- IrO₂ in P4₂/mnm, +2% uniaxial deformation along [100], cell otherwise fixed: DFT-PBEsol (remark: without LO-TO splitting) top zone-centre optical mode 721 cm⁻¹ [measured: unstrained IrO2 (rutile, P42/mnm): highest zone-centre phonon = 752 cm⁻¹ (A1g, highest of Raman-active modes only, Raman scattering)]
- Sc₄O in Pm3̄m: DFT-PBEsol incompressibility 84 GPa
- CuAl₃Ga₂O₈ in Imm2: DFT (r2SCAN) me* 0.34 m0
- Rb₂BiIO₆ in Fm3̄m: DFT (LDA) wavenumber of the lowest-lying optical phonon at the Brillouin zone centre (negative if imaginary) -31.45 cm⁻¹
- NbNiSn in F4̄3m: DFT (LDA) V/N 17.0 Å^3/atom
- ScBiOS₂ in Ima2: DFT-PBEsol (remark: doubtful) me* 0.24 m0
- MgB₂C₂ in Pnnm: AFQMC cohesive energy 5.916 eV per atom
- Hg3In3As2PSe3 in Cm: DFT (r2SCAN) heat of formation -0.34 eV per atom